Computed values

* W3SiC4 (space group No. 215): PBEsol crystal density 10.73 g cm⁻³, average nearest-neighbour interatomic distance 1.933 Å, unit cell dimension a 4.596 Å, average distance from the W site to its 4 nearest neighbors 2.032 Å
* Li4PbSe2I2 (space group No. 123), +3.6% uniaxial strain parallel to [100]: HSE06@PBE computed smallest valence-to-conduction band gap at the same k-point 1.324 eV